DFT results

rutile tin dioxide (P4_2/mnm), Zn-for-Sn substitution complexed with a N-for-O substitution, charge 0, spin 1/2, about C1 symmetry, nucleus: Sn with 6 O at 2.00 to 2.09 Å, 4.67 Å from the atom with the most spin; HSE (remark: the isotropic part lacks core polarization); isotropic ¹¹⁹Sn hyperfine coupling a: 17.0 MHz; axial ¹¹⁹Sn hyperfine coupling b (A∥ = a + 2b): -0.31 MHz